Crystal & Symmetry & System & Theory & Mean nearest-neighbour (NN) spacing [Å] & Film thickness (nucleus to nucleus) [Å] & Shortest interatomic distance [Å] \\
\hline
FeRbS2 & C2/c & (001) surface plane, 7.2 Å film & PBEsol & 2.404 & 6.747 & 2.061 \\